{"formula": "cubic strontium calcium manganese oxide SrCaMn₂O₆", "sg": "Fm3̄m, cubic", "xc": "DFT-PBEsol", "remark": "not the ground state; doubtful", "density of electronic states g(E) within roughly 0.2 eV on either side of the Fermi level [states/eV per atom]": 0.242, "spin polarisation near the Fermi level [%]": 96.12}